Calculated properties

Q: What does r2SCAN+rVV10 give for ZrTiSn2Te8 [Cm]?
A: The cell volume per atom is 31 Å³/atom.

Q: What does DFT-r2SCAN give for the (110) facet of Ru4NbY3 [P4/mmm] (6.9 Å film)?
A: The DOS within ~0.2 eV of EF is 0.967 states/eV per atom.